trigonal LaAlSi2(11-20) surface [P-3m1] (10.4 Å thick film) was studied in rev-vdW-DF2, where its work function equals 3.73 eV.
hexagonal Zr3Ir2RhGa3(10-10) surface [P-62m] (6.2 Å thick film) was studied in r²SCAN, where its work function equals 3.80 eV.